1. HfS$_3$ (No. 11), La replacing Hf (La$_{Hf}$), 1/8 substitution: vdW-DF-cx net μ$_{spin}$ per cell 0.998 Bohr magnetons, largest on-site spin moment 0.100 Bohr magnetons